Computed values

formula & space group & case & method & cubic anharmonic force as a percentage of the harmonic force at classical thermal displacements & 100 × τ_4ph⁻¹/τ_total⁻¹ for heat-carrying modes & coherences' conductivity κ_C as a percentage of total lattice thermal conductivity \\
\hline
CaCu₃Ga₂Sb₂O₁₂ & Pn3̄ & at 300 K & r2SCAN & 14 & 5 & 9 \\